Simulation summary

crystal  space group  method  remark  result  expt.
YCo2CmO6  Pmc2_1  HSE  -  calculated minimum vertical gap between the valence and conduction bands 2.71 eV; calculated electronic band gap E_g with SOC included 2.12 eV  -
KBiNiBr6  P312  HSE  -  calculated minimum vertical gap between the valence and conduction bands 3.49 eV; calculated electronic band gap E_g with SOC included 3.29 eV  -
Na2Zn3SnP4  Cm  HSE  -  calculated minimum vertical gap between the valence and conduction bands 0.97 eV; calculated electronic band gap E_g with SOC included 0.97 eV; calculated min. direct gap (incl. SOC) 0.97 eV  -
YZnB5O10  P21/c  r²SCAN  -  calculated minimum vertical gap between the valence and conduction bands 6.03 eV  -
Ca2Nb3O8  C2/m  HSE  -  calculated minimum vertical gap between the valence and conduction bands 1.37 eV  -
half-Heusler LuPtSb  -  HSE  -  calculated minimum vertical gap between the valence and conduction bands 0.42 eV; calculated electronic band gap E_g with SOC included 0.21 eV; calculated min. direct gap (incl. SOC) 0.21 eV  -
MnTcO4Br  C2/m  r²SCAN+U  -  calculated minimum vertical gap between the valence and conduction bands 1.50 eV  -
C14H20CoN8O8  P-1  HSE  -  calculated minimum vertical gap between the valence and conduction bands 2.59 eV  -
RbYNiS3  P2_1/m  r²SCAN+rVV10  -  calculated minimum vertical gap between the valence and conduction bands 0.24 eV  -
CASN  P2_1  HSE  -  calculated minimum vertical gap between the valence and conduction bands 4.77 eV; calculated electronic band gap E_g with SOC included 4.74 eV  CaAlSiN3 (Cmc21): optical gap = 5.3 eV (powder, absorption edge, approximate, diffuse reflection); CaAlSiN3 (orthorhombic, Cmc21): band gap = 4.91 eV
PaBr4F  I4/m  HSE  -  calculated minimum vertical gap between the valence and conduction bands 3.26 eV; calculated electronic band gap E_g with SOC included 2.97 eV; calculated min. direct gap (incl. SOC) 3.09 eV  -
NaTl3Cu4Te2O12  C2/m  r²SCAN+U  -  calculated minimum vertical gap between the valence and conduction bands 1.90 eV; calculated electronic band gap E_g with SOC included 1.80 eV  -
Cu2O(SeO4)  C2/c  HSE  -  calculated minimum vertical gap between the valence and conduction bands 3.24 eV  -
C10H24Br3HgN  P-1  HSE  -  calculated minimum vertical gap between the valence and conduction bands 3.98 eV; calculated electronic band gap E_g with SOC included 3.90 eV; calculated min. direct gap (incl. SOC) 3.90 eV  -
Ca5Ta4O15  P-3c1  HSE  -  calculated minimum vertical gap between the valence and conduction bands 4.93 eV; calculated electronic band gap E_g with SOC included 4.81 eV; calculated min. direct gap (incl. SOC) 4.81 eV  -
SrMg(CO3)2  R-3  HSE  -  calculated minimum vertical gap between the valence and conduction bands 7.27 eV; calculated electronic band gap E_g with SOC included 7.06 eV  -
RaSr2CoO5  I4/mcm  r²SCAN+U  -  calculated minimum vertical gap between the valence and conduction bands 0.48 eV; calculated electronic band gap E_g with SOC included 0.46 eV  -
RbAmI6  P-1  HSE  -  calculated minimum vertical gap between the valence and conduction bands 1.15 eV  -
Ba2TbInSe5  Cmc21  HSE  4f levels left out  calculated minimum vertical gap between the valence and conduction bands 2.02 eV  -
Pr4O3Br4  Pmm2  HSE  4f levels left out  calculated minimum vertical gap between the valence and conduction bands 1.77 eV  -
C9H11Cl2NO2  C2/m  r²SCAN+rVV10  -  calculated minimum vertical gap between the valence and conduction bands 4.93 eV  -
CsRb2Ca2Cl7  I4/mmm  r²SCAN+rVV10  -  calculated minimum vertical gap between the valence and conduction bands 5.86 eV  -
Cs2CaP4O12  I-4  r²SCAN  -  calculated minimum vertical gap between the valence and conduction bands 6.49 eV  -
CaIn2ZrO6  R3  r²SCAN  -  calculated minimum vertical gap between the valence and conduction bands 3.40 eV  -